Calculated properties

According to r2SCAN meta-GGA, CdB2GeO6 in #148 (with the lattice vectors of MgB2GeO6) has a lowest optical phonon frequency at Γ (imaginary shown as negative) of 167.3 1/cm, an average electronic part of the relative permittivity of 3.377, a static refractive index n(0) averaged over directions of 1.838 and a double refraction (ne − no) of -0.106.

At the HSE06 hybrid DFT level, TiZn2Si in P4/mmm (-2% biaxial strain in the (001) plane) shows a lowest optical phonon frequency at Γ (imaginary shown as negative) of 156.7 1/cm.

According to PET-OMAD-S (machine-learned potential), ordered Sr1.5Ca0.5Mg in #123 has a lowest optical phonon frequency at Γ (imaginary shown as negative) of 54.31 1/cm.

According to HSE12, CsHHfF6 in #1 has a lowest optical phonon frequency at Γ (imaginary shown as negative) of 26.59 1/cm.

At the r2SCAN meta-GGA level, YScAu2Ge2 in P3m1 (-0.8% biaxial strain in the (0001) plane) shows a lowest optical phonon frequency at Γ (imaginary shown as negative) of 69.31 1/cm.

At the DFT (PBEsol) level, Mg3BN3 in #176 (at 12 gigapascals) shows a lowest optical phonon frequency at Γ (imaginary shown as negative) of 250.8 1/cm, a lattice thermal conductivity (κxx + κyy + κzz)/3 at 300 K of 26.33 W/(m K), a phonon thermal conductivity perpendicular to the c-axis at 300 K of 25.35 W/(m K), a c-axis lattice thermal conductivity at 300 K of 28.30 W/(m K) and a directionally averaged lattice thermal conductivity at 300 K without isotope scattering of 27.52 W/(m K).

According to DFT (PBEsol), KSnGaF6 in #149 has a lowest optical phonon frequency at Γ (imaginary shown as negative) of -61.56 1/cm, an average electronic part of the relative permittivity of 2.721, a static refractive index n(0) averaged over directions of 1.649 and a double refraction (ne − no) of -0.009.

According to DFT (PBEsol), ZrPtNi4 in F-43m has a lowest optical phonon frequency at Γ (imaginary shown as negative) of 125.0 1/cm.